Task: estimate the scalar-relativistic r2SCAN result for an isolated pair of neutral P and Kr atoms (lowest electronic state found).
Answer: energy of the next electron configuration found above the lowest (0.7 Å apart) 0.09 eV, energy of the next electron configuration found above the lowest (0.8 Å apart) 0.91 eV, energy of the next electron configuration found above the lowest (0.9 Å apart) 0.05 eV, energy of the next electron configuration found above the lowest (2.2 Å apart) 0.61 eV, energy of the next electron configuration found above the lowest (2.4 Å apart) 0.23 eV and energy of the next electron configuration found above the lowest (2.6 Å apart) 0.85 eV

Q: What does scalar-relativistic r2SCAN give for an isolated neutral He–Ba atom pair (lowest electronic state identified)?
A: The energy of the next electron configuration found above the lowest (3.75 Å apart) is 0.46 eV and the energy of the next electron configuration found above the lowest (4 Å apart) is 0.46 eV.

Q: What does scalar-relativistic r2SCAN give for an isolated neutral Ne–Pb atom pair (lowest electronic state identified)?
A: The energy of the next electron configuration found above the lowest (0.9 Å apart) is 0.49 eV, the energy of the next electron configuration found above the lowest (1 Å apart) is 0.50 eV, the energy of the next electron configuration found above the lowest (2.4 Å apart) is 0.73 eV, the energy of the next electron configuration found above the lowest (2.6 Å apart) is 0.48 eV and the energy of the next electron configuration found above the lowest (2.8 Å apart) is 0.31 eV.

Task: estimate the scalar-relativistic r2SCAN result for an isolated pair of neutral Ca and Sn atoms (lowest electronic state found).
Answer: energy of the next electron configuration found above the lowest (0.35 Å apart) 0.58 eV, energy of the next electron configuration found above the lowest (0.4 Å apart) 0.36 eV, energy of the next electron configuration found above the lowest (0.45 Å apart) 0.96 eV, energy of the next electron configuration found above the lowest (0.6 Å apart) 0.29 eV, energy of the next electron configuration found above the lowest (0.9 Å apart) 0.17 eV and energy of the next electron configuration found above the lowest (1.1 Å apart) 0.01 eV

Q: What does scalar-relativistic r2SCAN give for an isolated pair of neutral B and Ar atoms (lowest electronic state found)?
A: The energy of the next electron configuration found above the lowest (1.4 Å apart) is 0.50 eV, the energy of the next electron configuration found above the lowest (1.5 Å apart) is 0.60 eV, the energy of the next electron configuration found above the lowest (1.6 Å apart) is 0.78 eV, the energy of the next electron configuration found above the lowest (2.4 Å apart) is 0.90 eV, the energy of the next electron configuration found above the lowest (2.6 Å apart) is 0.56 eV and the energy of the next electron configuration found above the lowest (2.8 Å apart) is 0.34 eV.

Q: What does scalar-relativistic r2SCAN give for an isolated pair of neutral Ca and Cs atoms (lowest electronic state found)?
A: The energy of the next electron configuration found above the lowest (2.2 Å apart) is 0.51 eV, the energy of the next electron configuration found above the lowest (2.4 Å apart) is 0.48 eV, the energy of the next electron configuration found above the lowest (2.6 Å apart) is 0.42 eV, the energy of the next electron configuration found above the lowest (2.8 Å apart) is 0.46 eV, the energy of the next electron configuration found above the lowest (3 Å apart) is 0.52 eV and the energy of the next electron configuration found above the lowest (3.25 Å apart) is 0.41 eV.

Task: estimate the scalar-relativistic r2SCAN result for an isolated pair of neutral Y and Re atoms (lowest electronic state found).
Answer: energy of the next electron configuration found above the lowest (0.35 Å apart) 0.19 eV, energy of the next electron configuration found above the lowest (0.4 Å apart) 0.12 eV, energy of the next electron configuration found above the lowest (1.5 Å apart) 1 eV, energy of the next electron configuration found above the lowest (1.6 Å apart) 0.28 eV, energy of the next electron configuration found above the lowest (1.8 Å apart) 0.88 eV and energy of the next electron configuration found above the lowest (2 Å apart) 0.14 eV

Q: What does scalar-relativistic r2SCAN give for an isolated neutral Zr–Pd atom pair (lowest electronic state identified)?
A: The energy of the next electron configuration found above the lowest (1.6 Å apart) is 0.59 eV, the energy of the next electron configuration found above the lowest (1.8 Å apart) is 0.54 eV, the energy of the next electron configuration found above the lowest (2 Å apart) is 0.50 eV and the energy of the next electron configuration found above the lowest (2.2 Å apart) is 0.32 eV.